First-principles data

Crystal & Case & Functional & Remark & Surface reaction barrier from the adsorbed reactant, E_act [eV] & ΔE_TS with reactants at infinite separation as reference [eV] & Backward barrier from the adsorbed products [eV] & Effective energy barrier including the desorption step (largest climb from any state to any later state) [eV] \\
\hline
H-covered (000-1) surface of the 4H polytype of SiC, with bilayer steps & reaction CH3(g) + H* → CH4(g) (abstraction by a radical) at a surface Si atom at a step's edge, 2.62 nm² cell & HSE06-D3(BJ)//r2SCAN+rVV10 & r2SCAN+rVV10 missed its lab check on barriers & 0.17 & 0.01 & 1.02 & 0.19 \\